Computed values

[rev-vdW-DF2] H* on Ir(111) at an acac* precoverage of 3.1 nm⁻², 1.61 nm² cell, acac: acetylacetonate (remark: the layer rearranges into a lower form than its reference; the search may have missed a lower arrangement of the layer): nearest surface Ir distance from adsorbate H = 1.60 angstrom